DFT results

Compound & Symmetry & Case & Method & Remark & Result \\
\hline
Ag2PdY3(110) surface & No. 123 & slab thickness = 5.0 Å & r2SCAN+SOC & - & E_vac − E_F 3.12 eV \\
CaLaSi2 & Cmcm & (001) surface, 13.1 Å film & BLYP & - & E_vac − E_F 3.01 eV \\
SnWMoS6 & Cm & sheet, 1 layer & rev-vdW-DF2 & - & harmonic average of the effective mass of holes over crystal directions 0.477 m₀ \\
Nb2MnPd & P4/mmm & - & PBEsol & - & electronic DOS in a window of about ±0.4 eV centered on the Fermi energy 0.838 states/eV per atom \\
Ti8SiC3 & R-3m & Zr substituting for Ti (3-fold site), 1 in 16 & r²SCAN & - & electronic DOS in a window of about ±0.4 eV centered on the Fermi energy 0.641 states/eV per atom \\
Ag3Cu2 & I4/mmm & Ni substituting for Cu, 1 in 10 & MACE-MPA-0 (machine-learned potential) & - & ΔE_sub 0.18 eV \\
Ge3Si & P3 & neutral Si vacancy (site 2 of 3), 72-atom cell & HSE06 & doubtful & computed largest spacing between adjacent energy levels near the Fermi level 0.243 eV \\
GaIn2ScO6 & No. 8 & neutral interstitial H atom (H_{i}), 30-site supercell & MGGAC & - & computed largest spacing between adjacent energy levels near the Fermi level 2.938 eV; computed gap between the highest occupied and lowest unoccupied levels 0.000 eV \\
johachidolite AlCaB3O7 & - & neutral Al vacancy (V_{Al}), 48-site supercell & LDA & - & total magnetic moment per cell 3 Bohr magnetons; maximum local spin moment 0.749 Bohr magnetons \\
CuGeAsSe & R3m & (11-20) surface, 5.9 Å film & PBEsol & doubtful & electronic DOS in a window of about ±0.2 eV centered on the Fermi energy 0.448 states/eV per atom \\
ZrHfAsP(11-20) surface & No. 164 & slab thickness = 5.5 Å & HSE06 & doubtful: it includes the strain energy of another functional's geometry & E_surf 1.74 J m-2 \\
MoZr5(101) surface & No. 123 & slab thickness = 6.4 Å & LDA & - & electronic DOS in a window of about ±0.2 eV centered on the Fermi energy 1.419 states/eV per atom \\
Bi2YLa & No. 166 & Si-for-Bi substitution (Si_{Bi}), 1 out of 14 & r²SCAN & - & electronic DOS in a window of about ±0.4 eV centered on the Fermi energy 0.239 states/eV per atom \\
AgKF5(100) surface & No. 12 & slab thickness = 4.2 Å & HSE06 & - & E_vac − E_F 9.22 eV \\
LiBa2RuO6 & Fm-3m & (110) surface, 5.6 Å film & HISS & doubtful: this k-mesh is coarse for a metal & ionization energy 6.58 eV \\
AuPd2Si4 & No. 166 & - & PBEsol & - & electronic DOS in a window of about ±0.4 eV centered on the Fermi energy 0.305 states/eV per atom \\
yttrium disulfide (YS2) & No. 12 & (010) facet, slab thickness = 8.5 Å & HISS+SOC & - & ionization energy 5.92 eV \\
HfZr3S8 & R-3m & - & LDA & - & average electron effective mass 0.38 m₀ \\
SnBe2SiP4(100) surface & No. 82 & slab thickness = 10.5 Å & r2SCAN+rVV10 & - & electron affinity χ 5.07 eV \\
SnRu2Mg2(100) surface & No. 127 & slab thickness = 6.6 Å & PBEsol+DMFT & - & largest paramagnetic-state d-shell local moment at long times 0.579 Bohr magnetons; largest equal-time local magnetic moment of any d shell 1.524 Bohr magnetons; quasiparticle mass enhancement factor m*/m_b 1.505 \\
La2Ru3Co & R-3m & Y substituting for La, 1 in 8 & r²SCAN & - & cell parameter a 5.380 Å; c lattice constant 13.11 Å; ⟨d_NN⟩ (dopant site, 16-fold coordination) 3.151 Å; lattice volume change on a per-atom basis -0.813 % \\
AlB2-type zirconium boride & - & Au-for-Zr substitution (Au_{Zr}), 1 out of 8 & BLYP & doubtful: it includes the strain energy of another functional's geometry & ΔE_sub 5.95 eV \\
HgCd5Mg2Te8 & No. 8 & Sb-for-Te substitution (Sb_{Te}) (site 4 of 6), 6.25% Sb-doped & revTPSS & doubtful: the moment doesn't fit the electron count, so bands are partly filled on this k-mesh & computed largest spacing between adjacent energy levels near the Fermi level 0.805 eV; computed gap between the highest occupied and lowest unoccupied levels 0.000 eV \\
GaIn2TeSe2 & No. 8 & two-dimensional crystal, 2-layer-thick film & rVV10 & doubtful & ionization energy 5.19 eV \\